First-principles data

* cesium zinc indium chloride (CsZnInCl$_6$) [P312, trigonal]: PET-OMat-S (machine-learned potential) lowest optical-branch frequency at the BZ center (negative for an imaginary mode) 40.95 1/cm
* Mn$_2$Sc$_2$CSi$_2$ [I4/mmm, tetragonal]: PET-OMat-S (machine-learned potential) lowest optical-branch frequency at the BZ center (negative for an imaginary mode) 144.3 1/cm
* lanthanum nickel copper oxide (La$_2$NiCuO$_6$) [R$\bar{3}$, rhombohedral]: DFT-PBEsol lowest optical-branch frequency at the BZ center (negative for an imaginary mode) 66.80 1/cm
* Ti2NiAu [P4mm]: SevenNet-0 (machine-learned potential) lowest optical-branch frequency at the BZ center (negative for an imaginary mode) 88.92 1/cm
* intermetallic Mg$_2$ScZn [P4mm, tetragonal]: MACE-MPA-0 (machine-learned potential) lowest optical-branch frequency at the BZ center (negative for an imaginary mode) 130.6 1/cm
* K$_2$Rb$_2$OBr$_2$ [I4/mmm, tetragonal]: DFT-PBEsol lowest optical-branch frequency at the BZ center (negative for an imaginary mode) 42.36 1/cm
* Sc6Cu5Zn [Cmmm]: DFT-PBEsol lowest optical-branch frequency at the BZ center (negative for an imaginary mode) 51.90 1/cm
* Ti2Pd2In [P4/mbm]: DFT-PBEsol lowest optical-branch frequency at the BZ center (negative for an imaginary mode) 70.78 1/cm